DFT results

CsSmW2O8 (P-3m1) by DFT-r2SCAN -> electron mass (in the ab plane) 0.98 m_e, electron mass (along c) 5.3 m_e
Ba$_3$Sr$_2$Ca$_4$Mg$_3$Si$_6$O$_{24}$ (P3, trigonal) by DFT-r2SCAN -> electron mass (in the ab plane) 0.41 m_e, electron mass (along c) 0.52 m_e
Sr7Mn4O15 (P21/c) by r2SCAN+U -> electron mass (along c) 2.8 m_e, electron mass (along b) 8.2 m_e
Mn2O3 (P-1) by r2SCAN+U -> electron mass (at 12° from b) 0.90 m_e, electron mass (at 15° from [111]) 1.3 m_e, electron mass (at 14° from [10−1]) 3.5 m_e
RhH$_2$F$_6$ (C2/c, monoclinic) by r2SCAN+rVV10 -> electron mass (at 21° from c) 22 m_e
Cs$_2$SiO$_2$(OH)$_2$ (P$\bar{1}$, triclinic) by DFT-r2SCAN -> electron mass (at 18° from the normal to the ac plane) 0.40 m_e, electron mass (at 10° from a) 0.45 m_e, electron mass (at 21° from [011]) 0.51 m_e
Sr$_2$CaPbS$_4$ (P2/m, monoclinic) by r2SCAN+rVV10 -> electron mass (along b) 0.37 m_e, electron mass (along [101]) 0.40 m_e, electron mass (at 2° from [10−1]) 1.1 m_e
K$_3$Ce$_2$PuSe$_6$ (C2/m, monoclinic) by r2SCAN+rVV10 -> electron mass (along b) 29 m_e